Computed values

According to rev-vdW-DF2//r²SCAN+rVV10, the etch step *MoO + *O → MoO2(g) (the Mo is an adatom, and takes O from the terrace) on Mo(110) at a terrace loading of 0.9 O/nm² (periodic surface cell, 1.12 nm² in area) (remark: not checked against measurements; its electronic state is in doubt) has a reaction energy (to the adsorbed product in its lowest form found) of -0.05 eV.
According to RPBE//rev-vdW-DF2, the loss of one H atom from adsorbed AlH(CH₃)Cl to the Al/Ni-terminated NiAl(110) surface, leaving Al(CH₃)Cl* and H* (remark: this method puts whole depositions too far uphill) has a reaction energy (each species adsorbed separately) of -0.10 eV.
According to RPBE//rev-vdW-DF2, surface decomposition of SiBr₂Cl* to SiBr₂* + Cl* on the Si termination of TaSi₂(101̄2) (remark: not checked against measurements) has a reaction energy (each species adsorbed separately) of -0.14 eV.
According to r²SCAN+rVV10//rev-vdW-DF2, cyclo[C(C(C)(CH₃))CHCHC(CH₃)CHCH]* + O* → cyclo[C(C(C)(CH₃))CHCHC(CH₂)CHCH]* + OH* on Ru(0001) (remark: not checked against measurements) has a reaction energy (each species adsorbed separately) of 0.40 eV.
At the RPBE//rev-vdW-DF2 level, the reaction tmeda* → CH3N(CH3)CH2CHN(CH3)CH3* + H* on Ni(111) (tmeda: tetramethylethylenediamine) (remark: not checked against measurements) shows a reaction energy (each species adsorbed separately) of 0.01 eV.
According to HSE06-D3(BJ)//r²SCAN+rVV10, the etch step (*Si)2(*SiH)SiH + F2(g) → (*Si)2SiHF + *SiHF (F2 breaking the Si-Si dimer bond) on Si(100)-(2×1) slab fully H-capped at the dimers, one H per dimer atom (periodic surface cell, 1.18 nm² in area) (remark: not checked against measurements) has a reaction energy (from the separated reactants to the product) of -7.70 eV and a reaction energy (from the separated reactants to the product, at the best site found) of -7.77 eV.
At the RPBE//rev-vdW-DF2 level, the dissociation AlH(acac)* → AlH* + acac* on the Al/Rh-terminated RhAl(110) surface (acac: acetylacetonate) (remark: this method puts whole depositions too far uphill) shows a reaction energy (each species adsorbed separately) of 2.35 eV.
According to RPBE//rev-vdW-DF2, scission of surface-bound CH₂C(C)O into surface-bound CH₂CO and a carbon adatom on Rh(111) (remark: not checked against measurements) has a reaction energy (each species adsorbed separately) of -0.27 eV.
According to optB88-vdW//rev-vdW-DF2, the formation of Mo(NH)Cl₃* and HCl* from Mo(NH)Cl₄* and H* on the (001) facet of β-Mo₂N terminated by both molybdenum and nitrogen (remark: this method puts whole depositions too far uphill; the program warned about an electronic state) has a reaction energy (each species adsorbed separately) of 1.23 eV.
According to r²SCAN+rVV10//rev-vdW-DF2, SiH₂Cl(a) → SiHCl(a) + H(a) on the W(110) facet (remark: not checked against measurements) has a reaction energy (each species adsorbed separately) of -0.49 eV.
At the r²SCAN+rVV10//rev-vdW-DF2 level, SiI₂N(CH₃)₂_ads → SiIN(CH₃)₂_ads + I_ads on silicon-terminated TiSi₂(111) with the C54 structure (remark: not checked against measurements) shows a reaction energy (each species adsorbed separately) of -0.05 eV.
According to rev-vdW-DF2, the reaction SiCl3OH* → SiCl3* + OH* on Si-terminated Mo3Si(110) (remark: not checked against measurements) has a reaction energy (each species adsorbed separately) of -0.66 eV.